Cu self-adatom on Cu(100) with 25 at.% Co in the outermost layer; PBEsol (remark: the added element's arrangement is assumed); minimum adatom–Co distance in the ground-state adsorption geometry: 2.36 angstrom; vertical adatom height in the most favourable adsorption site, referenced to the clean surface's outermost atom: 1.54 angstrom; net atomic charge from Bader analysis at the most stable site: -0.03 e; adatom spin moment magnitude (Hirshfeld) at the preferred adsorption site: 0.04 μB
ion-pair production in the gas phase (e + ZrF4(AsH3) → AsH3⁺ + ZrF4⁻ + e); B2GP-PLYP-D3(BJ)//ωB97X-D3(BJ) (remark: not checked against measurements); thermodynamic energy threshold E_thr at 0 K: 9.49 eV